## undercoordinated C atom with three Si neighbours near the interface of 4H-SiC/SiO₂ on the polar faces of the 4H-SiC, 4H-SiC(000-1) C-face/SiO₂, interface no. 2, 0.9 Å on the semiconductor side
DFT-HSE06 results
remark: one site in one model; this method failed its lab check
effective electron correlation energy, U_eff, of the defect in charge state 0: 2.00 eV